{"compound": "manganese nickel silicide Mn2Ni3Si", "space_group": "P6_3/mmc, #194", "method": "r²SCAN", "remark": "metallic, and in good metals electrons carry most of the heat", "Pugh ratio (K/G)": 1.62, "longitudinal wave velocity [km s⁻¹]": 6.48, "speed of sound (transverse waves) [km s⁻¹]": 3.77, "Debye sound velocity v_D [km s⁻¹]": 4.18, "T_Debye [K]": 545, "minimum lattice thermal conductivity κ_min [W/mK]": 1.5}
{"compound": "NaRa2AmO6", "space_group": "Fm-3m", "method": "HSE06", "theoretical lowest direct bandgap [eV]": 3.71, "theoretical band gap with SOC [eV]": 3.29, "theoretical minimum direct band gap with spin-orbit coupling [eV]": 3.33}
{"compound": "lead cadmium sulfide PbCdS2", "space_group": "R-3m, #166", "method": "r²SCAN", "average Pb Bader charge [e]": 1.07, "average Cd Bader charge [e]": 1.00, "average S Bader charge [e]": -1.03}
{"compound": "Y4BS3", "space_group": "Cmmm, #65", "method": "r²SCAN", "volume [Å^3/atom]": 21}
{"compound": "scandium nickel phosphide ScNi4P3", "space_group": "P4/mmm, #123", "method": "r²SCAN", "ε_2^inter(3 eV)": 12, "ε_2^inter(5 eV)": 8.0}
{"compound": "cesium potassium nickel chloride CsKNi2Cl8", "space_group": "R-3, #148", "method": "r2SCAN+U+rVV10", "distance to the convex hull [meV/atom]": 178, "density ρ [g/cm^3]": 2.71}
{"compound": "Pb2TeBr2", "space_group": "P-3m1", "method": "r2SCAN+rVV10", "distance to the convex hull [meV/atom]": 38, "cohesive energy [eV atom⁻¹]": 3.13, "density ρ [g/cm^3]": 6.71, "formation enthalpy with spin-orbit coupling [eV atom⁻¹]": -0.695}
{"compound": "Pt3GeBi2", "space_group": "Cmcm, #63", "method": "r²SCAN", "elastic modulus c44 [GPa]": 35.1, "elastic modulus c55 [GPa]": 26.7, "elastic modulus c66 [GPa]": 25.1}